formula & functional & remark & E_act vs. separately adsorbed reactants [eV] \\
\hline
surface step CH3CCHC(CH2)O* + O* → CH3CCHC(CH)O* + OH* on the (321) face of molybdenum & rev-vdW-DF2 & this method missed its lab check & 1.32 \\